{"formula": "manganese sulfide (MnS)", "sg": "F-43m", "case": "at 2 GPa", "xc": "DFT (LDA)", "remark": "doubtful: it includes the strain energy of another functional's geometry", "enthalpy relative to the NiAs-type phase [meV atom⁻¹]": 499.1}
{"formula": "HfTiW2Mo2", "sg": "Imm2", "case": "+1% biaxial strain in the (001) plane", "xc": "AM05", "density of states within about 0.2 eV of the Fermi energy [states/eV per atom]": 0.491}
{"formula": "ordered Zr0.5Ti0.5Se2", "sg": "P2/m", "case": "-1.5% biaxial strain in the (100) plane", "xc": "r²SCAN+D3(BJ)", "remark": "doubtful", "density of states within about 0.2 eV of the Fermi energy [states/eV per atom]": 0.101}
{"formula": "Au2CoInSb", "sg": "P3m1", "xc": "DFT (r2SCAN)", "magnetic moment [μB per atom]": 0.41}
{"formula": "N3Sc2Y", "sg": "Immm", "xc": "DFT-PBEsol", "lowest ω_opt(Γ) (< 0 if imaginary) [1/cm]": 148.7}
{"formula": "Cd2GeO8Sn2", "sg": "C2/m", "xc": "DFT-PBEsol", "remark": "doubtful", "hole conductivity effective mass (directional harmonic mean) [m_0]": 1.272}
{"formula": "ordered NaIn0.5Al0.5", "sg": "F-43m", "xc": "DFT-PBEsol", "remark": "without LO-TO splitting", "highest optical phonon frequency at Γ [1/cm]": 203}
{"formula": "WPCl", "sg": "P-6m2", "xc": "LDA (VWN)", "density of states within about 0.2 eV of the Fermi energy [states/eV per atom]": 0.679}
{"formula": "Sn5GePb4", "sg": "Imm2", "xc": "PET-MAD-S 1.6 (machine-learned potential)", "bulk modulus [GPa]": 39}
{"formula": "LaLuO3", "sg": "P3m1", "case": "+1% biaxial strain in the (0001) plane", "xc": "DFT-PBEsol", "average volume per atom [Å³/atom]": 14.4}
{"formula": "SrCaNCl", "sg": "R3m", "xc": "DFT-PBE", "remark": "without LO-TO splitting", "highest optical phonon frequency at Γ [1/cm]": 397}
{"formula": "orthorhombic CKNS", "xc": "DFT-PBEsol", "ΔH_f [eV per atom]": -0.43, "experiment": "formation enthalpy = -47 kcal/mol (298 K)"}
{"formula": "SSeSn", "sg": "P6_3mc", "case": "+1.6% biaxial strain in the (0001) plane, other dimensions held", "xc": "DFT (LDA)", "calculated minimum direct band gap [eV]": 0.723}
{"formula": "Cu4N4Sn", "sg": "P-43m", "xc": "PET-OMat-S (machine-learned potential)", "bulk modulus [GPa]": 142}
{"formula": "O6PbRuSrZr", "sg": "Pmmm", "xc": "SevenNet-0 (machine-learned potential)", "lowest ω_opt(Γ) (< 0 if imaginary) [1/cm]": -198.6}
{"formula": "Cu5NiSn2", "sg": "Pm", "case": "-0.8% uniaxial strain along [001]", "xc": "PET-OMat-S (machine-learned potential)", "strain energy [meV atom⁻¹]": 0.336, "uniaxial tensile stress (negative in compression) [GPa]": -1.008}
{"formula": "ordered SnSe0.5Te0.5", "sg": "P4/mmm", "case": "on the lattice of Ge2SeTe", "xc": "DFT (r2SCAN)", "⟨d_NN⟩ [Å]": 2.903, "⟨d_NN⟩ (Sn site, 6-fold coordination) [Å]": 2.903}
{"formula": "CaIrO3-type sodium magnesium fluoride", "case": "started as Cmc21", "xc": "DFT (r2SCAN)", "calculated band gap E_g [eV]": 7.91}
{"formula": "strontium hexaboride (SrB6)", "sg": "Pm-3m", "case": "-0.8% uniaxial strain along [110]", "xc": "DFT-PBEsol", "average volume per atom [Å³/atom]": 10.4}
{"formula": "CuSn2", "sg": "Fm-3m", "xc": "PBE+D3(BJ)", "average volume per atom [Å³/atom]": 21.9}
{"formula": "ordered Hf0.4Ti0.6N", "sg": "Immm", "case": "+1.6% biaxial strain in the (001) plane, other dimensions held", "xc": "CHGNet 0.3.0 (machine-learned potential)", "strain energy [meV atom⁻¹]": 7.725, "average in-plane stress (tensile positive) [GPa]": 7.232}
{"formula": "cubic PbZrO3", "sg": "Pm-3m", "xc": "BLYP", "remark": "doubtful", "hole conductivity effective mass (directional harmonic mean) [m_0]": 1.652}
{"formula": "RuCo4Si10", "sg": "Immm", "xc": "DFT-PBE", "remark": "without LO-TO splitting", "highest optical phonon frequency at Γ [1/cm]": 411}
{"formula": "AuGaTe2", "sg": "P3m1", "xc": "DFT-PBE", "density of states within about 0.2 eV of the Fermi energy [states/eV per atom]": 0.321, "mean Fermi speed [10⁵ m/s]": 3.353}
{"formula": "NiPtSi2", "sg": "Pmc2_1", "case": "-2.4% uniaxial strain along [010]", "xc": "DFT-PBEsol", "lattice parameter a [Å]": 3.494, "lattice parameter b [Å]": 5.638, "lattice parameter c [Å]": 5.369, "crystallographic density D_x [g/cm3]": 9.732, "⟨d_NN⟩ [Å]": 2.306, "shortest Ni–neighbor distance in the first coordination shell [Å]": 2.276}
{"formula": "C3Ge2Si5", "sg": "I-4m2", "case": "+3.6% uniaxial strain along [001]", "xc": "DFT-PBE", "density of states within about 0.2 eV of the Fermi energy [states/eV per atom]": 0.239, "uniaxial tensile stress (negative in compression) [GPa]": 5.275}
{"formula": "N2TaW", "sg": "Imm2", "xc": "DFT-PBE", "ΔH_f [eV per atom]": -0.64}
{"formula": "boron arsenide (BAs)", "sg": "P6_3/mmc", "case": "+1.5% biaxial strain in the (0001) plane", "xc": "rev-vdW-DF2", "strain energy [meV atom⁻¹]": 10.60, "average in-plane stress (tensile positive) [GPa]": 6.026}
{"formula": "Ruddlesden-Popper strontium orthotitanate", "case": "-0.75% biaxial strain in the (100) plane", "xc": "DFT-PBEsol", "strain energy [meV atom⁻¹]": 1.439, "average in-plane stress (tensile positive) [GPa]": -2.315}
{"formula": "CdCo2Fe", "sg": "Fm-3m", "xc": "DFT-PBE", "lowest ω_opt(Γ) (< 0 if imaginary) [1/cm]": 169.4}
{"formula": "ordered In0.5Ga0.5N", "sg": "Pmn2_1", "case": "-2% biaxial strain in the (001) plane", "xc": "PET-OMat-S (machine-learned potential)", "strain energy [meV atom⁻¹]": 11.12, "average in-plane stress (tensile positive) [GPa]": -6.671}
{"formula": "HfPtS4", "sg": "P2/m", "xc": "DFT-PBE", "remark": "doubtful: it includes the strain energy of another functional's geometry", "ΔH_f [eV per atom]": -0.89}